Q: What does scalar-relativistic Hartree-Fock give for a neutral B atom interacting with a neutral Na atom in vacuum (pair energy minus the sum of the isolated-atom energies, lowest state found) (remark: not checked against measurements)?
A: The energy relative to the separated atoms at R = 0.05 Å is 11366.9 eV, the energy relative to the separated atoms at R = 0.07 Å is 7282.6 eV, the energy relative to the separated atoms at R = 0.1 Å is 4363.4 eV, the energy relative to the separated atoms at R = 0.125 Å is 3071.8 eV, the energy relative to the separated atoms at R = 0.15 Å is 2258.9 eV and the energy relative to the separated atoms at R = 0.2 Å is 1344.9 eV.

Task: estimate the scalar-relativistic r2SCAN result for an isolated pair of neutral C and Cs atoms (lowest electronic state found, relative to the separate atoms) (remark: not checked against measurements).
Answer: energy relative to the separated atoms at R = 1.6 Å 3.744 eV, energy relative to the separated atoms at R = 1.8 Å 0.847 eV, energy relative to the separated atoms at R = 2 Å -0.585 eV and energy relative to the separated atoms at R = 2.2 Å -1.731 eV

Task: estimate the scalar-relativistic PBE0 result for a neutral Ni atom interacting with a neutral W atom in vacuum (pair energy minus the sum of the isolated-atom energies, lowest state found) (remark: not checked against measurements).
Answer: energy relative to the separated atoms at R = 0.35 Å 7386.7 eV, energy relative to the separated atoms at R = 0.4 Å 4971.1 eV, energy relative to the separated atoms at R = 0.45 Å 3461.9 eV, energy relative to the separated atoms at R = 0.5 Å 2478.3 eV, energy relative to the separated atoms at R = 0.6 Å 1324.8 eV and energy relative to the separated atoms at R = 0.7 Å 714.9 eV

Task: estimate the scalar-relativistic ωB97M-V result for a neutral Ne atom interacting with a neutral W atom in vacuum (pair energy minus the sum of the isolated-atom energies, lowest state found) (remark: not checked against measurements; lacks spin-orbit coupling, which matters here).
Answer: energy relative to the separated atoms at R = 1.4 Å 13.56 eV, energy relative to the separated atoms at R = 1.5 Å 8.538 eV, energy relative to the separated atoms at R = 1.6 Å 5.405 eV, energy relative to the separated atoms at R = 1.8 Å 2.299 eV, energy relative to the separated atoms at R = 2 Å 1.148 eV and energy relative to the separated atoms at R = 2.2 Å 0.693 eV

Q: What does scalar-relativistic LDA give for a neutral Li atom interacting with a neutral C atom in vacuum (pair energy minus the sum of the isolated-atom energies, lowest state found) (remark: not checked against measurements)?
A: The energy relative to the separated atoms at R = 0.6 Å is 34.62 eV, the energy relative to the separated atoms at R = 0.7 Å is 21.86 eV, the energy relative to the separated atoms at R = 0.8 Å is 14.54 eV, the energy relative to the separated atoms at R = 0.9 Å is 9.742 eV, the energy relative to the separated atoms at R = 1 Å is 6.302 eV and the energy relative to the separated atoms at R = 1.1 Å is 3.790 eV.

Task: estimate the scalar-relativistic r2SCAN result for a neutral He atom interacting with a neutral Ni atom in vacuum (pair energy minus the sum of the isolated-atom energies, lowest state found) (remark: not checked against measurements).
Answer: energy relative to the separated atoms at R = 1.2 Å 2.584 eV, energy relative to the separated atoms at R = 1.3 Å 1.664 eV, energy relative to the separated atoms at R = 1.4 Å 1.158 eV, energy relative to the separated atoms at R = 1.5 Å 0.799 eV, energy relative to the separated atoms at R = 1.6 Å 0.575 eV and energy relative to the separated atoms at R = 1.8 Å 0.352 eV

Q: What does scalar-relativistic r2SCAN give for a neutral He atom interacting with a neutral Sr atom in vacuum (pair energy minus the sum of the isolated-atom energies, lowest state found) (remark: not checked against measurements)?
A: The energy relative to the separated atoms at R = 3.5 Å is 0.094 eV and the energy relative to the separated atoms at R = 3.75 Å is 0.063 eV.

Q: What does scalar-relativistic PBE0 give for a neutral Rb atom interacting with a neutral In atom in vacuum (pair energy minus the sum of the isolated-atom energies, lowest state found) (remark: not checked against measurements)?
A: The energy relative to the separated atoms at R = 0.7 Å is 915.8 eV, the energy relative to the separated atoms at R = 0.8 Å is 557.5 eV, the energy relative to the separated atoms at R = 0.9 Å is 342.6 eV, the energy relative to the separated atoms at R = 1 Å is 217.5 eV, the energy relative to the separated atoms at R = 1.1 Å is 142.9 eV and the energy relative to the separated atoms at R = 1.2 Å is 96.57 eV.

Task: estimate the scalar-relativistic Hartree-Fock result for a neutral Li atom interacting with a neutral Pt atom in vacuum (pair energy minus the sum of the isolated-atom energies, lowest state found) (remark: not checked against measurements; lacks spin-orbit coupling, which matters here).
Answer: energy relative to the separated atoms at R = 1.3 Å 7.713 eV, energy relative to the separated atoms at R = 1.4 Å 5.169 eV, energy relative to the separated atoms at R = 1.5 Å 3.458 eV, energy relative to the separated atoms at R = 1.6 Å 2.001 eV and energy relative to the separated atoms at R = 1.8 Å 0.084 eV

Q: What does scalar-relativistic r2SCAN give for a neutral As atom interacting with a neutral Xe atom in vacuum (pair energy minus the sum of the isolated-atom energies, lowest state found) (remark: not checked against measurements)?
A: The energy relative to the separated atoms at R = 2.2 Å is 2.879 eV, the energy relative to the separated atoms at R = 2.4 Å is 1.826 eV, the energy relative to the separated atoms at R = 2.6 Å is 1.447 eV, the energy relative to the separated atoms at R = 2.8 Å is 0.804 eV, the energy relative to the separated atoms at R = 3 Å is 0.439 eV and the energy relative to the separated atoms at R = 3.25 Å is 0.196 eV.

Task: estimate the scalar-relativistic ωB97M-V result for an isolated pair of neutral B and Zr atoms (lowest electronic state found, relative to the separate atoms) (remark: not checked against measurements).
Answer: energy relative to the separated atoms at R = 0.9 Å 59.18 eV, energy relative to the separated atoms at R = 1 Å 35.29 eV, energy relative to the separated atoms at R = 1.1 Å 20.84 eV, energy relative to the separated atoms at R = 1.2 Å 11.77 eV, energy relative to the separated atoms at R = 1.3 Å 6.194 eV and energy relative to the separated atoms at R = 1.4 Å 2.708 eV

Q: What does scalar-relativistic CCSD(T) give for a neutral Kr atom interacting with a neutral Rh atom in vacuum (pair energy minus the sum of the isolated-atom energies, lowest state found) (remark: not checked against measurements; less sure, as one determinant describes the pair poorly)?
A: The energy relative to the separated atoms at R = 2.6 Å is 0.053 eV.

Q: What does scalar-relativistic r2SCAN give for a neutral F atom interacting with a neutral Sb atom in vacuum (pair energy minus the sum of the isolated-atom energies, lowest state found) (remark: not checked against measurements)?
A: The energy relative to the separated atoms at R = 1.8 Å is -4.063 eV.

Q: What does scalar-relativistic MP2 give for an isolated pair of neutral Cd and Ba atoms (lowest electronic state found, relative to the separate atoms) (remark: not checked against measurements; less sure, as one determinant describes the pair poorly)?
A: The energy relative to the separated atoms at R = 0.6 Å is 2015.2 eV, the energy relative to the separated atoms at R = 3.25 Å is 0.550 eV and the energy relative to the separated atoms at R = 3.5 Å is 0.364 eV.

Task: estimate the scalar-relativistic CCSD(T) result for a neutral H atom interacting with a neutral Nb atom in vacuum (pair energy minus the sum of the isolated-atom energies, lowest state found) (remark: not checked against measurements).
Answer: energy relative to the separated atoms at R = 0.25 Å 542.3 eV, energy relative to the separated atoms at R = 0.3 Å 375.7 eV, energy relative to the separated atoms at R = 0.35 Å 271.7 eV, energy relative to the separated atoms at R = 0.4 Å 200.3 eV, energy relative to the separated atoms at R = 0.45 Å 148.9 eV and energy relative to the separated atoms at R = 0.5 Å 111.4 eV

Q: What does scalar-relativistic ωB97M-V give for a neutral Li atom interacting with a neutral Co atom in vacuum (pair energy minus the sum of the isolated-atom energies, lowest state found) (remark: not checked against measurements)?
A: The energy relative to the separated atoms at R = 0.07 Å is 10048.2 eV, the energy relative to the separated atoms at R = 0.1 Å is 5904.6 eV, the energy relative to the separated atoms at R = 0.125 Å is 4139.3 eV, the energy relative to the separated atoms at R = 0.15 Å is 3041.8 eV, the energy relative to the separated atoms at R = 0.2 Å is 1772.2 eV and the energy relative to the separated atoms at R = 0.25 Å is 1094.4 eV.